Calculated properties

Ca2Cu2ZrS5 (C2/m) by r2SCAN -> elastic constant (C44) 28.6 GPa, elastic constant (C55) 25.1 GPa, elastic constant (C66) 43.4 GPa, elastic constant (C15) -0.8 GPa, elastic constant (C25) 0.1 GPa, elastic constant (C35) -14.6 GPa
NSe2Cl3 (P21/c) by r2SCAN+rVV10 -> mean Bader basin volume (N) 15.7 Å³, mean Bader basin volume (Se) 21.4 Å³, mean Bader basin volume (Cl) 29.8 Å³
Sc3Ru2PtGa3 (P-62m) by r2SCAN -> mean Bader basin volume (Sc) 10.7 Å³, mean Bader basin volume (Ru) 24.1 Å³, mean Bader basin volume (Pt) 23.4 Å³, mean Bader basin volume (Ga) 16.1 Å³
YFe2SiC (Cmcm) by r2SCAN -> largest spin moment within a sphere 1.85 μB, best other order less best altermagnet -123 meV per magnetic atom